r2SCAN+rVV10 run on BaP4Pd2 (100) in #139, 10.2 Å thick layer (remark: doubtful: it includes the strain energy of another functional's geometry) finished: surface energy = 0.77 J/m2
rMS-RPBEl run on NbPdZn2 (110) in #123, 8.1 Å thick layer (remark: doubtful: it includes the strain energy of another functional's geometry) finished: surface energy = 1.64 J/m2
OFR2 run on Al3CuRh2 (101) in #123, 11.2 Å thick layer (remark: doubtful: it includes the strain energy of another functional's geometry) finished: surface energy = 2.35 J/m2
SOGGA run on Ca2Sr5 (001) in #15, 10.6 Å thick layer (remark: doubtful: it includes the strain energy of another functional's geometry) finished: surface energy = 0.51 J/m2
DFT (PBEsol) run on Au2CsF7 (001) in #15, 6.3 Å thick layer finished: surface energy = 0.07 J/m2
DFT (PBEsol) run on Ag3InGa3 in P63/mmc, (0001) surface, 4.7 Å film finished: surface energy = 0.64 J/m2
r2SCAN meta-GGA run on As2Pd3 (010) in #72, 5.1 Å thick layer finished: surface energy = 0.68 J/m2
HSE06 hybrid DFT run on CoRuScZr (110) in #216, 11.2 Å thick layer (remark: doubtful: it includes the strain energy of another functional's geometry) finished: surface energy = 2.25 J/m2
PET-OMAD-S (machine-learned potential) run on AsS2Y3 (10-10) in #164, 6.8 Å thick layer finished: surface energy = 1.28 J/m2
OFR2 run on CoInIrSc (110) in #216, 8.9 Å thick layer (remark: doubtful: it includes the strain energy of another functional's geometry) finished: surface energy = 1.71 J/m2
r2SCAN meta-GGA run on AsCaZn (010) in #12, 10.5 Å thick layer finished: surface energy = 0.70 J/m2
DFT-LDA run on IrRh8 in I4/mmm, (001) surface, 5.7 Å film (remark: doubtful: it includes the strain energy of another functional's geometry) finished: surface energy = 3.17 J/m2
SevenNet-0 (machine-learned potential) run on ScHfIrCu in F-43m, (110) surface, 9.1 Å film finished: surface energy = 1.17 J/m2
DFT-LDA run on AgCuO2 (010) in #14, 6.5 Å thick layer (remark: doubtful: it includes the strain energy of another functional's geometry) finished: surface energy = 1.43 J/m2
HSE06 hybrid DFT run on PRbZn (11-20) in #194, 10.1 Å thick layer finished: surface energy = 0.42 J/m2
r2SCAN meta-GGA run on SbSeTe (100) in #12, 6.3 Å thick layer finished: surface energy = 0.17 J/m2
r2SCAN meta-GGA run on Al4As4GaSb (100) in #119, 6.1 Å thick layer finished: surface energy = 0.82 J/m2
r2SCAN-L run on F4Pd (100) in #43, 6.9 Å thick layer (remark: doubtful: it includes the strain energy of another functional's geometry) finished: surface energy = 0.99 J/m2
vdW-DF3-opt1 run on Ir2Ni (001) in #139, 21.6 Å thick layer (remark: doubtful: it includes the strain energy of another functional's geometry) finished: surface energy = 3.44 J/m2
DFT (PBEsol) run on WTi2SiC4 in P3m1, (11-20) surface, 8.1 Å film (remark: doubtful: the cell isn't fully relaxed) finished: surface energy = 2.03 J/m2
r2SCAN+D4 run on Cd4MgO5 (110) in #139, 9.3 Å thick layer finished: surface energy = 0.85 J/m2
DFT-LDA run on Ag3F2Se (010) in #71, 5.2 Å thick layer finished: surface energy = 0.46 J/m2
r2SCAN-L run on Mn4Si2Y (100) in #65, 9.6 Å thick layer (remark: doubtful: it includes the strain energy of another functional's geometry) finished: surface energy = 2.48 J/m2
BEEF-vdW run on C2GaGeSc4 (11-20) in #187, 8.2 Å thick layer (remark: doubtful: it includes the strain energy of another functional's geometry) finished: surface energy = 1.42 J/m2